formula & space group & method & result \\
\hline
rhombohedral B$_{13}$NSi & R3m, #160 & DFT-PBE & volume 8.4 Å³/atom \\
tetragonal GeO$_{8}$Zr$_{3}$ & I-42m, #121 & DFT-PBE & bulk modulus 196 GPa \\